HSE06 hybrid DFT gives Ag2RbFrTe2 [P-3m1, No. 164] a lowest ω_opt(Γ) (< 0 if imaginary) of 33.14 1/cm.